First-principles data

When the reaction B-N + H2 → B-H + H-N of one molecule with one B-N bond in amorphous SiBCN (hydrogen content 8 at.%, cell composition Si28B24N54C8H10) (at one 1.55 Å bond picked for a low transition state, with the attacked B bonded to 3 N, and the leaving N to 2 B and 1 Si at angles of 105° and 118° to the bond, at the transition state) is calculated with r2SCAN+rVV10 (remark: the glass is a bond-switching model), the net atomic charge on the attacked B (Bader) is 2.14 e, the partial charge (Bader) on the leaving N is -2.18 e, the partial charge (Bader) on the attacking H of the molecule is -0.09 e and the Bader effective charge of the H atom that undergoes transfer is 0.09 e.
We ran r2SCAN+rVV10 on the reaction B-O + HF → B-F + H-O of one molecule with one B-O bond in borosilicate glass with four B to 15 Si (modelled as Si30B8O72) (at one 1.37 Å bond picked for a low transition state, with the attacked B bonded to 3 O, and the leaving O to 1 B and 1 Si at an angle of 125° to the bond, with the molecule beside it, before it reacts) (remark: the glass is a bond-switching model) and found that its net atomic charge on the attacked B (Bader) is 2.43 e, its partial charge (Bader) on the leaving O is -1.62 e, its QTAIM charge of the molecule's F atom is -0.80 e and its Bader effective charge of the H atom that undergoes transfer is 0.77 e.
When the reaction B-O + H2O → B-OH + H-O of one molecule with one B-O bond in borophosphosilicate glass with three B and two P to 14 Si (modelled as Si28B6P4O75) (at one 1.37 Å bond picked for a low transition state, with the attacked B bonded to 3 O, and the leaving O to 1 B and 1 Si at an angle of 123° to the bond, with the molecule beside it, before it reacts) is calculated with r2SCAN+rVV10 (remark: the glass is a bond-switching model), the net atomic charge on the attacked B (Bader) is 2.46 e, the partial charge (Bader) on the leaving O is -1.62 e, the QTAIM charge of the molecule's O atom is -1.40 e and the Bader effective charge of the H atom that undergoes transfer is 0.67 e.
When the reaction B-N + HF → B-F + H-N of one molecule with one B-N bond in sp²-hybridized amorphous BN (transition-state structure, one representative bond of initial length 1.46 Å between the attacked B (bound to 3 N) and the departing N (bound to 3 B, at 121° and 129° to the bond)) is calculated with r2SCAN+rVV10 (remark: the glass is a bond-switching model), the net atomic charge on the attacked B (Bader) is 2.30 e, the partial charge (Bader) on the leaving N is -2.17 e, the QTAIM charge of the molecule's F atom is -0.76 e and the Bader effective charge of the H atom that undergoes transfer is 0.61 e.